MoMnPt₄Al₂ (P4mm) | hybrid DFT (HSE06) | net magnetic moment: 0.00 μB per atom
K₂BaMnV₂O₈ (P3̄m1), under biaxial strain of +1% in the (112̄0) plane | DFT (r2SCAN) | net magnetic moment: 0.36 μB per atom
Mn4PtPd2Ni3 (P4mm) | DFT (r2SCAN) | net magnetic moment: 1.92 μB per atom
Mn₂Sb₃ (R3̄c) | DFT (PBEsol) | net magnetic moment: 0.62 μB per atom
V₂Re₂S₃Te₅ (P3m1) | rVV10 (remark: doubtful) | net magnetic moment: 0.17 μB per atom
PuRu2Si2 (Fmmm), +2.4% biaxial strain in the (001) plane | MVS (remark: not the ground state) | net magnetic moment: 0.00 μB per atom
Co₅Pd₂Ni₅ (C2/m), under biaxial strain of -3% in the (010) plane | SOGGA | net magnetic moment: 1.05 μB per atom
Ti₃V₃C₄ (P3m1) | mBEEF | net magnetic moment: 0.11 μB per atom
FeCo₂Ge (P4/mmm), under biaxial strain of -0.8% in the (001) plane | DFT (r2SCAN) | net magnetic moment: 1.45 μB per atom [expt.: unstrained FeCo2Ge (Fm-3m): saturation moment per atom = 1.39 μB (at 4.2 or 5 K)]
FeCoPtAu5 (Pmm2) | MS-PBEl | net magnetic moment: 0.67 μB per atom
BaFeSeO6 (C2), spins up-up-down-down | DFT (PBEsol) | net magnetic moment: 0.00 μB per atom
Pt5Ni2 (I4/mmm), +0.5% uniaxial strain along [110] | hybrid DFT (HSE06) (remark: doubtful: the cells may be in different spin or electronic states, so their differences needn't come from the stated change) | net magnetic moment: 0.57 μB per atom